Simulation summary

When Si: silicon with 3 B added and 4 Si removed, in charge state −2, structure b1d139 is calculated with PBEsol, the energy relative to the initial configuration is -2.39 eV.